Calculations on Cr substituting for Fe (site 4 of 4) in MnFe9Co2 (P4/mmm) (1 in 18) with PBEsol (remark: doubtful) yield a cell length a of 3.943 Å, a unit-cell parameter c of 8.422 Å, a ⟨d_NN⟩ (dopant site, 8-fold coordination) of 2.420 Å and a relative change in volume per atom of 0.410 %.